Calculated properties

Crystal & Space group & Method & Result \\
\hline
La₃Rh₂Ag₂Ge₄ & Immm, no. 71 & DFT-r2SCAN & electrons per atom (filled shells, Ag 4d) 9.7; band centre from the Fermi level (filled shells, Ag 4d) -5.59 eV; electrons per atom (filled shells, Ge 4s) 1.4; band centre from the Fermi level (filled shells, Ge 4s) -8.98 eV; electrons per atom (filled shells, Ge 4p) 2.9; band centre from the Fermi level (filled shells, Ge 4p) -2.88 eV \\
Ta2NiGe & P21/m & DFT-r2SCAN & electrons per atom (filled shells, Ge 4p) 3.2; band centre from the Fermi level (filled shells, Ge 4p) -3.99 eV \\
CuAg₈ & P-31m, no. 162 & DFT-r2SCAN & electrons per atom (filled shells, Cu 3d) 9.9; band centre from the Fermi level (filled shells, Cu 3d) -2.33 eV; electrons per atom (filled shells, Ag 4d) 9.9; band centre from the Fermi level (filled shells, Ag 4d) -4.81 eV \\
K₂Pd₃Te₄ & Fmmm, no. 69 & r2SCAN+rVV10 & electrons per atom (filled shells, Te 5p) 4.4; band centre from the valence band top (filled shells, Te 5p) -3.03 eV \\
alpha2-trititanium aluminide & - & DFT-r2SCAN & electrons per atom (filled shells, Ti 3d) 2.9; band centre from the Fermi level (filled shells, Ti 3d) -1.16 eV; electrons per atom (filled shells, Al 3p) 2.6; band centre from the Fermi level (filled shells, Al 3p) -2.34 eV \\
BaMo6Te8 & R-3 & r2SCAN+rVV10 & electrons per atom (filled shells, Ba 5p) 6.0; band centre from the Fermi level (filled shells, Ba 5p) -14.00 eV; electrons per atom (filled shells, Mo 4d) 5.3; band centre from the Fermi level (filled shells, Mo 4d) -2.48 eV; electrons per atom (filled shells, Te 5s) 1.8; band centre from the Fermi level (filled shells, Te 5s) -11.52 eV \\
K₃MoO₃(PO₄) & C2/m, no. 12 & DFT-r2SCAN & electrons per atom (filled shells, O 2p) 4.9; band centre from the valence band top (filled shells, O 2p) -2.28 eV \\
Hf₆GeBi₂ & P-62m, no. 189 & DFT-r2SCAN & electrons per atom (filled shells, Bi 6s) 1.5; band centre from the Fermi level (filled shells, Bi 6s) -12.54 eV; electrons per atom (filled shells, Bi 6p) 3.6; band centre from the Fermi level (filled shells, Bi 6p) -4.31 eV \\